First-principles data

Calculations on an O atom (bonded to 1 In, 2 Ga and 1 Zn; 2.98 Å from the defect) at an O vacancy (charge 0; the missing O was bonded to 1 In, 1 Ga and 1 Zn; nearest metals Zn at 1.7 Å, Ga at 1.7 Å, In at 2.5 Å, Ga at 2.6 Å and In at 2.9 Å) in amorphous InGaZnO4 with r2SCAN meta-GGA (remark: such values missed their lab check; a learned potential made the glass; includes a lasting rearrangement of the glass) yield a ¹⁷O quadrupolar coupling constant C_Q of 2.16 MHz and an asymmetry parameter of the nuclear quadrupole interaction of 0.33.